DFT results

Li2BiCl5 (lithium bismuth chloride) in I4/m, #87 was studied in AM05 (remark: without LO-TO splitting), where its ω_max(Γ) equals 500 cm⁻¹.
MgSO4 in Cmcm, #63 (-2.25% uniaxial strain along [010]) was studied in DFT (PBEsol), where its electron effective mass m* equals 0.49 m0.
Within DFT (PBE), a 2D sheet of ordered PbS0.5Se0.5 (+1% uniaxial strain in its plane, at right angles to a shortest lattice vector) is found to have a strain energy Es of 0.339 meV atom⁻¹ and a uniaxial stress as force per unit width (positive for tension) of 0.227 N/m.
NbWMo2Se8 (niobium tungsten molybdenum selenide) in Pmm2, #25 (+3% biaxial strain in the (010) plane, other dimensions held) was studied in rev-vdW-DF2 (remark: doubtful), where its DOS within ~0.4 eV of EF equals 0.279 states/eV per atom.